At the r2SCAN level, a Ga atom (bonded to 4 O; 3.49 Å from the defect) at an O vacancy holding one H (charge +1; as H on metal; the missing O was bonded to 2 In, 1 Ga and 1 Zn; nearest metals Ga at 2.0 Å, In at 2.0 Å, In at 2.5 Å, Zn at 2.8 Å and Zn at 3.5 Å) in a-InGaZnO4 at a low density of 4.75 g/cm³ (remark: not checked against measurements; a learned potential made the glass; without the cell's charged background, about 0.2 eV higher per unit of positive charge; with the core hole its sign may differ) shows an initial-state Ga 1s binding-energy shift (relative to its element's mean in the defect-free film) of 0.22 eV and an initial-state Ga 1s binding-energy shift (relative to the same atom without the defect) of 0.01 eV.